DFT results

β-Mo2HfO8, (001) plane strained biaxially by +1% by WC → calculated VBM–CBM gap 2.9 eV
ZnAuSr2 (space group R3m, #160) by DFT-HSE06 → calculated VBM–CBM gap 0.0 eV
CoGe2 (space group I4/mcm, #140) by DFT-PBEsol → volume 14 Å³ per atom
ordered GaP0.8Sb0.2 (space group Cm, #8) by GW (G₀W₀@r²SCAN) → calculated VBM–CBM gap 1.6 eV